First-principles data

Calculations on the neutral point defect Cd_Zn in ordered Cd₀.₅Zn₀.₅Se (P4̄m2) (+3% biaxial strain in the (001) plane, 32-atom supercell) with PBEsol yield a mean outward shift of the defect site's first shell of neighbours of 0.158 Å and a largest shift of a host atom of 0.158 Å. With PBEsol, we obtain for the neutral point defect v_Ti in tetragonal lead titanate (30-atom supercell) a mean outward shift of the defect site's first shell of neighbours of 0.301 Å and a largest shift of a host atom of 1.233 Å. With r²SCAN, we obtain for a neutral Sn vacancy (site 3 of 4) in Sn2GeSi (P3m1) (32-atom cell) a mean outward shift of the defect site's first shell of neighbours of -0.249 Å and a largest shift of a host atom of 0.425 Å. Calculations on the neutral point defect v_N (next to 6 Mo) in MoTiCN (P3m1) (32-atom supercell) with PBEsol yield a mean outward shift of the defect site's first shell of neighbours of 0.040 Å and a largest shift of a host atom of 0.083 Å. Calculations on the neutral point defect v_Sb (4-fold site) in Pd₂LaSb₂ (P4/nmm) (30-atom supercell) with PBEsol yield a mean outward shift of the defect site's first shell of neighbours of -0.040 Å and a largest shift of a host atom of 0.134 Å. Calculations on a neutral Cl vacancy in ZrPCl (P3m1) (under +0.8% of biaxial strain in the (0001) plane, 27-atom cell) with PBE+D3(BJ) yield a mean outward shift of the defect site's first shell of neighbours of 0.095 Å and a largest shift of a host atom of 0.114 Å. With PBE, we obtain for the neutral point defect v_C in SnGe₄C (P3m1) (24-atom supercell) a mean outward shift of the defect site's first shell of neighbours of -1.185 Å and a largest shift of a host atom of 1.185 Å. Calculations on the neutral point defect Va_Se (next to 3 V) in VMoS₂Se₂ (P3m1) (24-atom supercell) with PBE+D3(BJ) yield a mean outward shift of the defect site's first shell of neighbours of 0.180 Å and a largest shift of a host atom of 0.531 Å. Calculations on the neutral point defect Zr_Hf in TiZr₂HfN₄ (Pmm2) (32-atom supercell) with r²SCAN yield a mean outward shift of the defect site's first shell of neighbours of 0.035 Å and a largest shift of a host atom of 0.040 Å. With PBEsol, we obtain for the neutral point defect v_Si in CrSi₂ (chromium disilicide) (P6₄22) (27-atom supercell) a mean outward shift of the defect site's first shell of neighbours of -0.060 Å and a largest shift of a host atom of 0.213 Å. With PBE, we obtain for a neutral Sb vacancy in InGa3Sb4 (P-43m) (32-atom cell) a mean outward shift of the defect site's first shell of neighbours of -0.327 Å and a largest shift of a host atom of 1.253 Å. With PBEsol, we obtain for the neutral point defect v_Li (3-fold site) in Li₈PbO₆ (octalithium plumbate) (R3̄) (30-atom supercell) a mean outward shift of the defect site's first shell of neighbours of 0.180 Å and a largest shift of a host atom of 0.202 Å. With PBEsol, we obtain for the neutral point defect v_B (site 1 of 2) in NbTaTi₂B₈ (Pmmm) (24-atom supercell) a mean outward shift of the defect site's first shell of neighbours of -0.004 Å and a largest shift of a host atom of 0.040 Å. Calculations on a neutral B vacancy in Mg2BVO6 (R3) (40-atom cell) with PBEsol yield a mean outward shift of the defect site's first shell of neighbours of 0.557 Å and a largest shift of a host atom of 0.566 Å. With PBE+D3(BJ), we obtain for the neutral point defect Se_S in MoTaSSe₃ (P3m1) (24-atom supercell) a mean outward shift of the defect site's first shell of neighbours of 0.063 Å and a largest shift of a host atom of 0.068 Å. With PBE+D3(BJ), we obtain for a neutral Pt vacancy in 1T-PtSe2 (P-3m1) (under -2% of biaxial strain in the (0001) plane, 27-atom cell) a mean outward shift of the defect site's first shell of neighbours of 0.059 Å and a largest shift of a host atom of 0.383 Å.